Computed values

reaction Ru(tmm)(CO)3* → Ru(CH2C(CH)CH2)(CO)3* + H* on Ru(10-15) precovered with 8.9 CO per nm², 1.69 nm² cell, tmm: trimethylenemethane
functional: rev-vdW-DF2
remark: this method missed its lab check on clean surfaces' barriers; an adsorbed state may be short-lived
forward activation barrier from the adsorbed reactant: 1.04 eV

the reaction ScBr* + H* → Sc* + HBr* on Sc/Si-terminated ScSi(010) (axes c < a < b)
functional: r2SCAN+rVV10//rev-vdW-DF2
remark: this method puts whole depositions too far uphill
reaction energy E_rxn, non-interacting separate adsorbates: 3.46 eV

Lu-doped polar orthorhombic ZrO2 (Pca2₁) with Lu on 6.25% of cation sites and charge-compensating vacancies on 1.56% of O sites, in-plane lattice fixed to the polar phase's (001) plane at +2% biaxial strain, most stable orientation of this phase, one Zr30Lu2O63 special quasirandom structure
functional: r²SCAN
remark: not checked against measurements
pseudocubic short-axis length: 5.027 Å
intermediate pseudocubic lattice parameter: 5.184 Å
longest pseudocubic lattice parameter: 5.395 Å

surface reaction of adsorbed Si2H6 with adsorbed Br, giving adsorbed SiH3SiH2 and HBr, on Si-terminated tetragonal WSi2(112) carrying 6.4 pre-adsorbed Br per nm², cell cross-section 1.24 nm^2
functional: r2SCAN+rVV10//rev-vdW-DF2
remark: the same calculation in rev-vdW-DF2 missed its lab check on clean surfaces' barriers; the surface itself rearranges; the layer rearranges into a higher form than its reference, and a lower one may exist; the layer has a lower arrangement that the search missed
activation barrier from reactants adsorbed at infinite separation: 2.17 eV

the reaction H2* → 2 H* on Si-terminated IrSi(011) (axes b < a < c) precovered with 12.7 H per nm², 1.57 nm² cell
functional: rev-vdW-DF2
remark: this method missed its lab check on clean surfaces' barriers; DFT didn't follow the whole path; the clean surface's value is doubtful
ΔE_TS relative to the clean surface (gas-phase reference for both): -0.27 eV

amorphous In-Ga oxide (In:Ga = 1:2), O atom (bonded to 3 Ga at 1.79 to 1.93 Å), defect-free, quenched sample 4
functional: r²SCAN
remark: such values missed their lab check; a learned potential made the glass; the sign means little, as η is near 1
¹⁷O quadrupole coupling constant (C_Q): 4.57 MHz
η (EFG): 0.93

amorphous phase of In-Ga-Zn-O with 1:1:2 cation stoichiometry, Zn atom (neighbours O at 1.90 and 1.95 Å; nearest metal Ga at 2.82 Å; 1.78 Å from the defect) at an O vacancy with one H 3.4 Å away (charge 0; as H on metal; the missing O was bonded to 1 Ga and 3 Zn; the metals nearest to the vacant site are Zn at 1.8 Å, Ga at 1.8 Å, Zn at 2.9 Å, Zn at 3.4 Å and Zn at 3.4 Å)
functional: LAK on r2SCAN geometries
remark: not checked against measurements; a learned potential made the glass; the isotropic part lacks core polarization; this form is never the stable one in HSE06
isotropic ⁶⁷Zn hyperfine coupling constant: 255 MHz
⁶⁷Zn hyperfine principal value (smallest in magnitude): 241 MHz
⁶⁷Zn HFC tensor principal value of intermediate magnitude: 248 MHz
principal ⁶⁷Zn HFCC (largest in magnitude): 274 MHz

the aqueous cleavage of the Ti-N bond of Ti(OOH)(OH)2-NHTi(OH)3 (a cluster model of titanium nitride in peroxide) by HCl, 3 further explicit waters, etchant at 1 mol/L, its parts already together, a path on which the metal first binds the new group
functional: ωB97M-V/SMD//B3LYP-D4
remark: this method missed its lab check; no saddle was found, so a constrained structure stands in for it; includes the metal's uptake of water; the metal may hold too few waters; forms with a further bridge, which can be much lower, were left out
Gibbs energy at 25 °C of the second transition state, where the titanium–nitrogen bond breaks, referenced to infinitely separated reactants: -3.1 kJ/mol

hexagonal lanthanum sesquioxide [P-3m1], tin atom occupying a lanthanum lattice site (Sn_La), net spin moment: 1 μB for charge -2, 0 μB for charge -3
functional: HSE06
remark: one charge is never the lowest (negative U); the same atoms are lower as another defect; such barriers missed their lab check, and real ones can be far lower
E_b,n (classical, CC diagram, q = -2 before capture): 0.00 eV
Marcus barrier for electron capture in charge state -2: 0.00 eV

CH3CH2I* dissociation to C2H5* + I* on N(CH3)2/Mo(110) with 4.5 N(CH3)2 species/nm², cell cross-section 1.12 nm^2
functional: RPBE//rev-vdW-DF2
remark: the layer rearranges into a higher form than its reference, and a lower one may exist; the barrier may be too low, as DFT didn't follow the whole path; any barrier to entering the layer is left out
apparent activation energy relative to the gas-phase reactant: 0.72 eV

zeta-diniobium pentoxide, lanthanum atom occupying a niobium lattice site (La_Nb)
functional: DD-RSH-CAM
remark: a further charge may be stable
q_max (stable charge states): 2 e
lowest value of q among the stable charge states: -2 e

deposition of solid Pt from gaseous Pt(CH3)2(CO)2 and N2O by Pt(CH3)2(CO)2 + 2 N2O → Pt + 4 CO + 3 H2 + 2 N2, with all other species gaseous
functional: optB88-vdW//rev-vdW-DF2
remark: this method missed its lab check, putting depositions too far uphill
ΔE_elec of reaction: -1.04 eV
free energy of reaction, ΔG_r, at 200 °C and a partial pressure of 1 bar for each gas: -5.62 eV
free energy of reaction, ΔG_r, at 300 °C and a partial pressure of 1 bar for each gas: -6.40 eV
free energy of reaction, ΔG_r, at 400 °C and a partial pressure of 1 bar for each gas: -7.19 eV